Simulation summary

compound  case  functional  remark  adsorbate-induced VL shift vs. the surface before adsorption [eV]
α-cristobalite SiO2(101) with 4.9 single silanols per nm²  adsorbed product of the step O-Ru(C5H5)* + H2 → O-RuH* + CpH (earlier: RuCp2 binds at O-H and loses Cp as CpH), coverage 0.61 per nm²  r²SCAN on r²SCAN+rVV10 geometries  the product may have lower forms  0.14
hydroxylated α-Al<sub>2</sub>O<sub>3</sub>(0001) surface with 15.3 bridging OH groups per nm²  adsorbed product of the step O-H* + GaEt3 → O-GaEt2* + C2H6, coverage 0.73 per nm²  r²SCAN on r²SCAN+rVV10 geometries  the product may have lower forms  0.60
silicon (100) surface in the 2×1 reconstruction with one fluorine atom bonded to each dimer atom  intact adsorbed N2H4, coverage 0.85 per nm²  r²SCAN on r²SCAN+rVV10 geometries  -  -0.72